DFT results

NaCl-type stannous selenide, iron replacing tin, 1 in 16; r2SCAN+rVV10 (remark: doubtful: the cells may differ in a second way, such as a distortion that only some of them made, so their differences needn't come from the stated change); energy of substitution 1.19 eV
TaTiCu3Ga [Amm2]; r²SCAN; calculated density 9.600 g/cc; ⟨dNN⟩ 2.671 Å; average distance d_avg from Ti to the 12 nearest atoms 2.705 Å; average distance d_avg from Ta to the 12 nearest atoms 2.716 Å
BaIrP [#64], (001) surface plane, 11.5 Å film; r²SCAN; ⟨dNN⟩ 2.576 Å; film thickness t from the outermost nuclear positions 10.20 Å; shortest nearest-neighbor distance 2.156 Å
scheelite-type ScVO4 [I41/a], Re substituting for V, 1 in 8; PBEsol (remark: doubtful: the moment doesn't fit the electron count, so bands are partly filled on this k-mesh); total spin moment per cell 0.782 μB; largest on-site spin moment 0.263 μB
RhPt2Ga2 [#164], (11-20) surface plane, 8.2 Å film; PBEsol; average DOS within approximately ±0.2 eV of the Fermi level 0.508 states/eV per atom
Y2Sc4Sn3O2 [#139]; PBEsol; bulk elastic modulus 90 GPa
Zr6C5 [#12], neutral boron in an interstitial position, 33-atom cell, C-rich; PBEsol; E_f -0.02 eV
β-TaNO [#14], (110) surface plane, 7.0 Å film; HSE06; surface energy 1.76 J/m^2
Li3Tl12SF14 [#1]; LMBJ; largest on-site spin moment 0.425 μB
W5Ir4Ni [#123], (110) surface plane, 5.8 Å film; r²SCAN; ⟨dNN⟩ 2.662 Å; film thickness t from the outermost nuclear positions 3.851 Å; shortest nearest-neighbor distance 2.508 Å
Pd2Au3Sn2 [#12]; PBEsol; lattice parameter a 9.226 Å; lattice parameter b 3.499 Å; lattice parameter c 7.724 Å; calculated density 13.88 g/cc; ⟨dNN⟩ 2.752 Å; interaxial angle β in the conventional cell 92.46 °
Sr4NiO6 [#167], selenium replacing oxygen, 8.33% Se; r²SCAN (remark: doubtful: the moment doesn't fit the electron count, so bands are partly filled on this k-mesh); total spin moment per cell 0.667 μB; largest on-site spin moment 0.406 μB
ordered Sr0.5Ca0.5Sn3 [#166], (0001) surface plane, 10.9 Å film; r²SCAN; surface energy 0.36 J/m^2
Ag4CuIn [#123], (110) surface plane, 8.4 Å film; HSE06; computed bandgap energy 0.00 eV
chalcopyrite zinc tin diarsenide, lead replacing zinc, 1 in 8; r²SCAN (remark: doubtful); energy of substitution 2.02 eV
ordered Cu2Zn0.5Hg0.5GeSe3Te [#38]; BEEF-vdW; computed bandgap energy 0.00 eV
AuCd-type MoPt, (110) surface plane, 7.0 Å film; rMS-RPBEl (remark: doubtful: it includes the strain energy of another functional's geometry); surface energy 2.95 J/m^2
La3Pd2Ag [#167], (11-20) surface plane, 3.8 Å film; PBEsol; computed bandgap energy 0.00 eV
BaMoF6 [#166], (11-20) surface plane, 3.7 Å film; r2SCAN+D3(BJ)-ATM; electron affinity (EA) 4.63 eV
Pd8AgZn2 [C2/m], neutral Pd vacancy (site 2 of 4), 33-atom cell; PBEsol; average DOS within approximately ±0.4 eV of the Fermi level 0.839 states/eV per atom
ordered In0.125Al0.875N [#8], neutral missing aluminum atom (site 3 of 5), 32-atom cell; r²SCAN; average outward breathing displacement of the defect's nearest neighbours 0.241 Å; maximum atomic displacement in the host lattice 0.279 Å
TaW3S4Se4 [#6], bismuth replacing tungsten (site 3 of 3), 1 in 6; r2SCAN+rVV10; average DOS within approximately ±0.4 eV of the Fermi level 0.382 states/eV per atom
LaHg2 [#191], (11-20) surface plane, 10.0 Å film; PET-OMAD-S (machine-learned potential); surface energy 0.83 J/m^2
HfCuSi2 [P4/nmm], (100) surface, 9.1 Å film; PBEsol; average DOS within approximately ±0.2 eV of the Fermi level 0.506 states/eV per atom